Computed values

O vacancy with added H and OH near the interface of nitrided SiO2 on the polar faces of 4H-SiC, 0.9 Å into nitrided a-SiO₂ from interface 1 (Si-face 4H-SiC(0001)/SiO₂)
functional: r2SCAN
remark: one site in one model; a lower structure may be missing; not checked against measurements
passivation reaction energy (negative if exothermic) exchanging atoms with H2 molecules and O2 molecules (Fermi level at mid-gap of 4H-SiC): -4.66 eV
passivation reaction energy (negative if exothermic) from H2O (Fermi level at mid-gap of 4H-SiC): -2.17 eV